Computed values

At the DFT-HSE06 level, an Au$_{\mathrm{i}}$ center in Si shows a distance from the Au atom to its nearest neighbour, Si (charge +1) of 2.42 Å and a distance from the Au atom to its nearest neighbour, Si (charge 0) of 2.42 Å.